First-principles data

At the HSE06 level, a cobalt dopant on a platinum site in Fr2PtH2 (#139) (1/5 substitution) shows a calculated gap between filled and empty levels of 0.000 eV, a net spin moment of the cell of 1 μB and a largest spin moment on one atom of 1.416 μB.
At the vdW-DF3-opt1 level, neutral antisite tin on the zinc sublattice (site 2 of 3) in CdZn3SnO6 (#160) (33-atom host supercell) shows a calculated gap between filled and empty levels of 0.000 eV.